Calculated properties

rock-salt HgO (Fm-3m) by PBE+D3(BJ) → formation energy from the elements -0.2 eV/atom; vs observed: HgO (Pnma): formation enthalpy -90.8 kJ/mol (298 K)
FeLa2BiO6 (R-3), -0.8% uniaxial strain along [1-100] by PBE (remark: doubtful: the gap is so narrow that the bands may be crossed or inverted) → computed E_gap 0.1 eV
rock-salt InAs, +0.8% uniaxial strain along [110] by GFN1-xTB (tight binding) → E(ε) − E(0) -0.099 meV/atom, uniaxial normal stress (compression negative) -0.102 GPa
GaAlNAs (P3m1), +4.5% shear strain between [0001] and [1-100] by PBE → electronic density of states near the Fermi level (within about 0.2 eV) 0.143 states/eV per atom, E(ε) − E(0) 4.392 meV/atom, shear stress σs 1.800 GPa, average electron speed at the Fermi level 4.032 10⁵ m/s
La2YScO6 (Amm2) by MACE-MPA-0 (machine-learned potential) → Voigt–Reuss–Hill shear modulus 49.13 GPa, Hill Young's modulus EH 130.2 GPa
RuCo3Si8 (Cmmm), -1.5% biaxial strain in the (001) plane by PBEsol (remark: doubtful) → E(ε) − E(0) 4.967 meV/atom
ordered Hg0.5Mg0.5Te (R3m) by r2SCAN → second-order elastic constant C33 61.47 GPa, second-order elastic constant C44 11.60 GPa, ν (Hill average) 0.343, polycrystalline P-wave velocity 3.136 km/s, polycrystalline transverse sound velocity 1.533 km/s, ΘD (elastic) 157.3 K
ordered Sc0.75In0.25N (P4/mmm) by HSE06 → computed direct gap Eg,dir 1.341 eV